{"formula": "CdF6SrZn", "sg": "P312, no. 149", "case": "-1% biaxial strain in the (0001) plane", "xc": "DFT (r2SCAN)", "strain normal to the (0001) plane [%]": 1.631}
{"formula": "TiSe2", "sg": "P63mc", "case": "-0.8% biaxial strain in the (0001) plane", "xc": "r²SCAN+D3(BJ)", "strain normal to the (0001) plane [%]": 0.403}